Simulation summary

TaZrC₂ (P4/mmm, tetragonal), neutral antisite Ta on the Zr sublattice, 32-atom simulation cell, with respect to the elemental phases / DFT-LDA (remark: doubtful: it includes the strain energy of another functional's geometry) / defect formation enthalpy ΔH_f 0.68 eV
ordered Sc₀.₅In₀.₅N (P4/mmm, tetragonal), neutral missing N atom (next to 2 In and 4 Sc), 32-atom simulation cell, with respect to the elemental phases / GGA-PBE / defect formation enthalpy ΔH_f 2.16 eV
Ga₂CdO₄ spinel, neutral missing Cd atom, 28-atom simulation cell, with respect to the elemental phases / MACE-MPA-0+D3(BJ) (machine-learned potential) / defect formation enthalpy ΔH_f 5.15 eV
ordered Si₀.₅Ge₀.₅ (P2₁, monoclinic), neutral missing Ge atom (site 5 of 8), supercell size: 32 atoms, chemical potential limit: Ge-rich / GGA-PBE (remark: doubtful) / defect formation enthalpy ΔH_f 2.65 eV
Al₃As₂Sb (I4̄m2, tetragonal), neutral missing As atom, 30-atom simulation cell, with respect to the elemental phases / DFT-LDA (remark: doubtful: it includes the strain energy of another functional's geometry) / defect formation enthalpy ΔH_f 4.30 eV
GeBi2Sb2Te7 (P3m1), neutral Sb-on-Te antisite (site 5 of 7), 36-atom cell, from the pure elements / rVV10 / defect formation enthalpy ΔH_f 1.02 eV
ordered AlAs₀.₅Sb₀.₅ (P1, triclinic), neutral antisite As on the Sb sublattice (site 3 of 3), 24-atom simulation cell, with respect to the elemental phases / MACE-MPA-0 (machine-learned potential) / defect formation enthalpy ΔH_f -0.68 eV
ordered Mg₀.₅Hg₀.₅Se (P3m1, trigonal), neutral antisite Se on the Hg sublattice, 36-atom simulation cell, with respect to the elemental phases / SevenNet-0+D3(BJ) (machine-learned potential) / defect formation enthalpy ΔH_f 1.08 eV
NbHfBa₂O₆ (P4/mmm, tetragonal), neutral missing Ba atom, 30-atom simulation cell, with respect to the elemental phases / GGA-PBEsol / defect formation enthalpy ΔH_f 2.92 eV
Sc2Ga2AlN5 (R-3m), neutral Ga-on-Al antisite, 40-atom cell, from the pure elements / GGA-PBEsol / defect formation enthalpy ΔH_f 2.30 eV
In4PSb3 (Pmm2), neutral In vacancy (next to 1 P and 3 Sb), 32-atom cell, from the pure elements / r²SCAN (remark: doubtful) / defect formation enthalpy ΔH_f 2.74 eV
ordered Mg₀.₅Zn₀.₅O (P4̄m2, tetragonal), neutral O self-interstitial, 32-atom simulation cell, with respect to the elemental phases / GGA-PBE / defect formation enthalpy ΔH_f 1.39 eV
B1 AgCl, neutral missing Ag atom, supercell size: 32 atoms, chemical potential limit: Ag-rich / DFT-LDA / defect formation enthalpy ΔH_f 0.06 eV
NbCu₃Se₂S₂ (Cmm2, orthorhombic), neutral missing Nb atom, 32-atom simulation cell, with respect to the elemental phases / GGA-PBEsol / defect formation enthalpy ΔH_f 5.45 eV
Ga₃SbS₄ (I4/mmm, tetragonal), neutral missing S atom (next to 5 Ga and 1 Sb), 32-atom simulation cell, with respect to the elemental phases / PET-OMat-S (machine-learned potential) / defect formation enthalpy ΔH_f 0.46 eV
ordered PbSe₀.₅Te₀.₅ (P1̄, triclinic), neutral antisite Pb on the Te sublattice (site 2 of 2), 24-atom simulation cell, with respect to the elemental phases / DFT-LDA / defect formation enthalpy ΔH_f 1.86 eV
ordered Hf₀.₂₅Zr₀.₇₅O₂ (I4̄2m, tetragonal), neutral missing O atom (next to 1 Hf and 1 Zr), 24-atom simulation cell, with respect to the elemental phases / WC (remark: doubtful: it includes the strain energy of another functional's geometry) / defect formation enthalpy ΔH_f 6.28 eV
InAs, neutral Cu interstitial, supercell size: 32 atoms, chemical potential limit: In-rich / GGA-PBE (remark: doubtful) / defect formation enthalpy ΔH_f 1.17 eV
AlGaMgO4 (R3m), neutral Li interstitial, 28-atom cell, from the pure elements / SevenNet-l3i5 (machine-learned potential) / defect formation enthalpy ΔH_f 1.09 eV
galena (PbS) (Fm3̄m, cubic), neutral S self-interstitial, supercell size: 32 atoms, chemical potential limit: Pb-rich / GGA-PBEsol (remark: doubtful: it includes the strain energy of another functional's geometry) / defect formation enthalpy ΔH_f 2.29 eV
BiAgAsI (R3m, rhombohedral), neutral antisite I on the Bi sublattice, 28-atom simulation cell, with respect to the elemental phases / GGA-PBE / defect formation enthalpy ΔH_f 0.54 eV
GaIn₃Se₃S (P3m1, trigonal), neutral Ga self-interstitial, 32-atom simulation cell, with respect to the elemental phases / MACE-MPA-0+D3(BJ) (machine-learned potential) / defect formation enthalpy ΔH_f 0.35 eV
Ti₃Se₂O₄ (C2, monoclinic), neutral O self-interstitial, 27-atom simulation cell, with respect to the elemental phases / r²SCAN (remark: doubtful: it includes the strain energy of another functional's geometry) / defect formation enthalpy ΔH_f -2.49 eV
GaReBe₄ (F4̄3m, cubic), neutral C interstitial, 24-atom simulation cell, with respect to the elemental phases / GGA-PBEsol (remark: doubtful) / defect formation enthalpy ΔH_f 1.62 eV